Task: estimate the PBE0-D3(BJ)//ωB97X-D3(BJ) result for SnH3F → SnH2F + H (gas phase) (remark: not checked against measurements).
Answer: bond dissociation energy at 0 K 3.06 eV

Task: estimate the DFT (r2SCAN) result for an O atom (bonded to 1 In and 3 Zn; 2.86 Å from the defect) at an O vacancy holding one H (charge +1; as H on metal; the missing O was bonded to 2 In and 1 Zn; nearest metals Zn at 1.8 Å, In at 2.1 Å, Zn at 2.7 Å, In at 2.7 Å and Zn at 2.9 Å) in amorphous indium-zinc oxide (1:3 In:Zn) (remark: such values missed their lab check; a learned potential made the glass; includes a lasting rearrangement of the glass).
Answer: quadrupole coupling C_Q of ¹⁷O 2.77 MHz and field-gradient asymmetry η 0.38